Calculated properties

Calculations on La3GaO (lanthanum gallium oxide) in Pm-3m with r2SCAN+rVV10 yield a formation energy of -1.6 eV/atom.

With DD-r2SCANH with spin-orbit coupling, we obtain for ordered In0.5Al0.5Sb in P-4m2 a theoretical band gap of 1.1 eV.